Computed values

According to Boltzmann transport at a constant relaxation time (r2SCAN's bands fitted to HSE06's, without spin-orbit coupling), La3Au3Bi4 (#220) (temperature: 900, bands: hse06, doping: 20) has a Seebeck coefficient at 900 K and a hole concentration of 10²⁰ cm⁻³ in the constant relaxation time approximation of 372 μV/K, a conductivity effective mass at a hole concentration of 10²⁰ cm⁻³ and 900 K of 1.48 mₑ, a p-type N_v*K* at 900 K and a carrier density of 10²⁰ cm⁻³ of 2.7, a (S²σ)_max for hole doping (CRTA, τ = 10 fs, T = 900 K) of 55.2 μW/(cm K²), a maximum p-type power factor along the best axis at 900 K (τ = 10 fs) of 55.2 μW/(cm K²) and a thermoelectric power factor (PF) anisotropy ratio, best/worst axis, with hole doping optimised for the best axis (T = 900 K) of 1.0.